With r²SCAN+rVV10, we obtain for one C guest atom on suspended monolayer graphene with a V2 vacancy in which the 4 rim carbons are replaced by N (at the top of the permeation barrier) (remark: changing places with one of the sheet's atoms may be far easier) a total spin magnetic moment of 0.00 Bohr magnetons.

Calculations on an N vacancy with added H and F near the interface of Al2O3 on GaN(0001) (1.5 Å into the GaN from interface 1, the Ga face, (0001), of GaN against Al2O3) with HSE06 (remark: one site in one model; its depth differs with its charge) yield a total spin magnetization in charge state +3 of 0.00 Bohr magnetons.

Calculations on an O vacancy with added N near the interface of amorphous Al2O3 on ZnO(11-20) (distance from interface 1 into the ZnO: 0.5 Å) with HSE06 (remark: one site in one model) yield a total spin magnetization in charge state -1 of 0.00 Bohr magnetons, a d(N–Al), shortest bond of the N atom, q = -1 of 1.825 Å and an IAO-based partial atomic charge on N at total charge -1 of -1.61 e.

With HSE06, we obtain for a Si vacancy with added H near the interface of SiO2 on Si0.75Ge0.25(001) strained to Si (distance from interface 1 into the Si0.75Ge0.25: 3.5 Å) (remark: one site in one model; the defect moves or rebonds away from this site) a total spin magnetization in charge state -1 of 0.00 Bohr magnetons, a d(H–Si), shortest bond of the H atom, q = -1 of 1.508 Å and an IAO-based partial atomic charge on H at total charge -1 of -0.13 e.

Calculations on N on O's site near the interface of amorphous HfO2 on amorphous InGa3Zn2O8 (0.1 Å into the amorphous InGa3Zn2O8 from interface 1, at a site bonded to 2 Hf + 1 In) with HSE06 (remark: one site in one model; its depth differs with its charge) yield a total spin magnetization in charge state +1 of 0.00 Bohr magnetons, a d(N–O), shortest bond of the N atom, q = +1 of 1.442 Å and an IAO-based partial atomic charge on N at total charge +1 of -0.53 e.

Calculations on N_C + H near the 4H-SiC/SiO2 interface (polar faces) (depth 3.9 Å in the 4H-SiC, SiO2 on Si-face (0001), interface 1) with HSE06 (remark: one site in one model; the passivant doesn't stay bonded at the defect; its depth differs with its charge) yield a total spin magnetization in charge state +2 of 0.00 Bohr magnetons.

With HSE06, we obtain for the nitrogen vacancy with an added hydrogen atom near the interface of SiO2 deposited on the polar faces of GaN (5.9 Å from the SiO2/N-face GaN(000-1) interface (interface 2), on the GaN side) (remark: one site in one model) a total spin magnetization in charge state 0 of 0.00 Bohr magnetons, a d(H–Ga), shortest bond of the H atom, q = 0 of 1.665 Å and an IAO-based partial atomic charge on H at total charge 0 of -0.18 e.